Simulation summary

## OH-terminated amorphous SiO2 (4.1 OH nm⁻²), reaction Ru(C6H6)(chd) → Ru(C6H6)* + chd (with further changes of bonds; Ru(C6H6)(chd) = (benzene)(1,3-cyclohexadiene)ruthenium), cell footprint 1.45 nm²
r²SCAN+rVV10 results
remark: not checked against measurements; one patch of a glass that a learned potential made; other bonds change too; the slab has a lower form
reaction energy between isolated reactants and isolated products: 1.42 eV

## surface dissociation step CHNH2* + * → CNH2* + H* on Al/Co-terminated CoAl(110)
harmonic transition-state theory on rev-vdW-DF2 results
remark: this method missed its lab check on barriers; the saddle is mainly another motion than the bond's breaking
log10(k1/s⁻¹), forward step, T = 200 °C: 11.5
log10(k1/s⁻¹), forward step, T = 300 °C: 11.8
log10(k1/s⁻¹), forward step, T = 400 °C: 12.0
log10 of the site-normalized backward rate constant in s⁻¹ at unit coverages, 300 °C: 0.9

## amorphous mixed oxide of indium, gallium and zinc in the atomic proportions 1:1:2, Zn atom (bonded to 4 O; 3.43 Å from the defect) at an O vacancy holding one H (charge -1; as H on metal; the missing O was bonded to 2 Ga and 1 Zn; nearest metals In at 1.8 Å, Zn at 2.1 Å, Ga at 2.7 Å, In at 3.0 Å and Ga at 3.1 Å)
r2SCAN results
remark: not checked against measurements; a learned potential made the glass; it may ionize in a larger cell; metals trap two of the electrons, and in HSE06 such forms are almost never as stable as charge +1; without the cell's charged background, about 0.2 eV higher per unit of positive charge; with the core hole its sign may differ
initial-state Zn 1s core-level binding energy shift relative to the Zn average in the defect-free film: -0.41 eV
change in the atom's initial-state Zn 1s binding energy on introducing the defect: 0.11 eV

## the reaction NH* + O* → OH* + N* on Rh(111)
RPBE//rev-vdW-DF2 results
remark: not checked against measurements
energy of reaction with all species adsorbed separately: 0.43 eV

## hydrogen interstitial (H_i) in amorphous Ga-Zn oxide with Ga:Zn = 1:2, N = 156 atoms, sample 5
r²SCAN + transition-state theory results
remark: a learned potential made the glass; the activation energy is too high, to judge by measurements
log D (base 10, D in cm²/s) for the +1 charge state at 100 °C: -19.5
log D (base 10, D in cm²/s) for the +1 charge state at 200 °C: -15.9
log D (base 10, D in cm²/s) for the +1 charge state at 300 °C: -13.5
log D (base 10, D in cm²/s) for the +1 charge state at 400 °C: -11.7

## rhombohedral aluminum fluoride, La dopant on an Al site (LaAl), best-case growth conditions for incorporation, μ_La = -2.52 eV and μ_Al = 0 eV with the elemental standard states as zero
r²SCAN with HSE06 band edges results
remark: not converged with the cell's size; not checked against measurements
ΔEf(q = 0) with the Fermi energy at the VBM: 3.08 eV

## InGaZnO4 in the amorphous phase, O atom (bonded to 1 In, 1 Ga and 1 Zn; 2.80 Å from the defect) at an O vacancy holding one H (charge -1; as H on metal; the missing O was bonded to 1 In, 1 Ga and 1 Zn; nearest metals In at 1.5 Å, Ga at 1.6 Å, Ga at 2.6 Å, Ga at 3.5 Å and Ga at 3.6 Å)
LAK on r²SCAN geometries results
remark: such values missed their lab check; a learned potential made the glass; the structure isn't a minimum in HSE06; metals trap two of the electrons, and in HSE06 such forms are almost never as stable as charge +1; the sign means little, as η is near 1
¹⁷O quadrupolar coupling constant C_Q: 3.82 MHz

## β-gallium oxide, As dopant on an O site (AsO), q = 0, S = 1/2, 3-fold coordinated O site with a mean Ga–O distance of 1.91 Å, approximate Cs symmetry
r²SCAN on HSE06 geometries results
remark: this charge is never the stable one
summed spin population Σρ(As): 0.59 electrons
summed spin population Σρ(Ga): 0.10 electrons
summed spin population Σρ(O): 0.32 electrons

## gas-phase reaction cyclo[CH(CH3)CH2CH2CH2CH2CH2] → cyclo[C(CH3)CH2CH2CH2CH2CH] + H2
RPBE//PBE0-D3(BJ) results
remark: not checked against measurements
molar enthalpy of reaction at 298 K: 87.2 kJ/mol

## interstitial hydrogen near the interface between Si3N4 and Si(001), depth 0.5 Å in Si (interface 1), bonded to 1 N in charge state +1 and to 2 Si in charge state -1
HSE06 results
remark: one site in one model; a metastable level; the H stays a proton, with its electrons on the stack's own atoms; this method missed its lab check; includes rebonding
mass-weighted displacement ΔQ between charge states 0 and -1: 9.8 amu^½ Å

## cubic ruthenium monosilicide in Pm-3m, randomly distributed O interstitials, 2.8 for every 100 atomic sites of the perfect crystal
PBEsol results
smallest nearest-neighbour separation between oxygen atoms: 3.45 Å
d_min(O–Ru): 2.01 Å
d_min(O–Si): 1.73 Å
smallest nearest-neighbour separation between ruthenium atoms: 2.73 Å
d_min(Ru–Si): 2.31 Å
smallest nearest-neighbour separation between silicon atoms: 2.55 Å

## F on O's site in amorphous In-Zn oxide (In:Zn = 1:3), at an O site originally bonded to Zn at 1.96 Å, Zn at 1.96 Å, Zn at 1.99 Å, In at 2.18 Å
r2SCAN results
remark: a learned potential made the glass; not checked against measurements; one site in one model; may include the glass's own relaxation; in a larger cell the conduction band may take its electrons
Ec − ε(+/-): -1.76 eV

## bare Ru(0001), triisobutylaluminium adsorbed, 1.57 nm² cell, gas at 10 Pa
transition-state theory on r²SCAN+rVV10 results
log₁₀ of the equilibrium fractional surface coverage of the undissociated molecule at 250 °C, reactions excluded: 0.0

## SiCl2F2 adsorbed on Si-terminated Mo5Si3(110)
rev-vdW-DF2 results
remark: this method missed its lab check on binding energies
harmonic-oscillator adsorption free energy at 10 Pa, 200 °C: 0.86 eV
harmonic-oscillator adsorption free energy at 10 Pa, 300 °C: 1.10 eV
harmonic-oscillator adsorption free energy at 10 Pa, 400 °C: 1.33 eV

## clean Ge(001) 2×1, reaction Si2H6(g) → SiH3* + SiH3* (dissociative adsorption; the two halves go to the two atoms of one dimer) at whichever two nearby dimer atoms give the lowest path (bare Ge and bare Ge), cell cross-section 2.56 nm² parallel to the surface
rev-vdW-DF2//r²SCAN+rVV10 results
remark: r2SCAN+rVV10 missed its lab check on barriers; a lower path may exist
activation barrier from the adsorbed state: 0.96 eV
transition state energy with respect to the isolated reactants: 0.52 eV
ΔE‡_rev: 2.13 eV
overall energy barrier (largest rise from any state to a later one): 0.96 eV

## HfO2 (Pca2₁) doped with Te at 6.25% of the cation sublattice, stress-free, Hf30Te2O64 SQS supercell, one configuration
r2SCAN results
remark: not checked against measurements
arithmetic mean of the Voigt and Reuss bulk moduli: 211 GPa
Hill-averaged shear modulus: 112 GPa

## clean (110) surface of molybdenum, band of the S-C stretch of CH2 bonded to C and S (mixed with the skeletal bend at Mo bonded to 10 Mo and S; one mode per cell) at the reacting site after the step EtSH → SEt* + H* (EtSH dissociates at a bond to H), cell covering 1.1 square nanometres
rev-vdW-DF2 results
remark: such values missed their lab check in r2SCAN+rVV10; the product may have lower forms
ω_harm: 580 cm^-1

## gaseous GaC12H25N2 in the saturated vapor over solid Ga2(C8H15N2)2(Et)4 (C8H15N2 has SMILES CCC(C)N=C1CCC[N-]1), molecular crystal, space group P21/c, Z = 2 in the primitive cell, hypothetical structure based on the Al analogue
rev-vdW-DF2 results
remark: this method missed its lab check on differences between like compounds; melting and decomposition are ignored; this method overstates metal-organics' vapor pressures, on average over tenfold; this functional's sublimation energies depend on the pseudopotentials
vapour-phase mole fraction at the temperature where the vapour pressure reaches 1 Torr: 1

## cubic ruthenium aluminide in Pm-3m, freestanding 0.98-nm-diameter nanowire oriented along the [110] direction, 24 atoms per unit cell, composition Al12Ru12
r2SCAN results
remark: this method missed its lab check on elements' work functions; magnetic here, unlike the bulk, perhaps spuriously
work function Φ: 4.38 eV

## wurtzite AlN with Gd on 16.7% of the cation sites, (0001) film at -3% biaxial strain, one quasi-random Al40Gd8N48 cell, single domain
LDA results
remark: the same calculation in r2SCAN+rVV10 missed its lab check
effective d33 of a film clamped by its substrate, along the film normal: 3.19 pm/V

## clean Si(001)-2×1, band of the umbrella of SnH3 bonded to Si (one mode per cell) at the reacting site after the step SnH4(g) → SnH3* + H* (at the two atoms of one dimer (bare Si and bare Si)), 2.4 nm² cell
PBEsol results
remark: not checked against measurements; the product may have lower forms
infrared intensity per cell for polarization perpendicular to the surface: 98 km/mol

## SiCl2N(C(CH3)(NCH(CH3)2))(CH(CH3)2)* → SiClN(C(CH3)(NCH(CH3)2))(CH(CH3)2)* + Cl* on Si-terminated NiSi2(111)
harmonic transition-state theory on rev-vdW-DF2 results
remark: this method missed its lab check on barriers
log10(k1/s⁻¹), forward step, T = 200 °C: 9.1
log10(k1/s⁻¹), forward step, T = 300 °C: 9.6
log10(k1/s⁻¹), forward step, T = 400 °C: 9.9
log10 of the site-normalized backward rate constant in s⁻¹ at unit coverages, 300 °C: 6.4

## Co(CH3CH(CH3)NCHCNCH(CH3)CH3)(iPr-dad) adsorbed on Si-terminated CoSi2(111), iPr-dad: 1,4-diisopropyl-1,4-diazabutadiene
optB88-vdW//rev-vdW-DF2 results
remark: the same calculation in rev-vdW-DF2 missed its lab check; close to its periodic image, so may depend on the cell's size
formation energy taking Co(s), CH4(g), NH3(g) and H2(g) as the reference states: 11.91 eV

## bare Cu(111), etch step HBr(g) → Br (on 3 Cu) + H (on 3 Cu) (HBr breaking its H-Br bond), 0.88 nm² cell
r²SCAN+rVV10 results
remark: not checked against measurements; the saddle covers only part of the step
barrier height above an intermediate: 0.15 eV
TS energy relative to separated reactants: -1.85 eV
activation barrier in the reverse direction: 0.14 eV
overall barrier (largest rise from any state to a later one): 0.15 eV